With DFT (PBEsol), we obtain for Mn$_{2}$Co$_{3}$Ga intermetallic (space group Cmmm) a ΔH$_{f}$ of -0.14 eV/atom.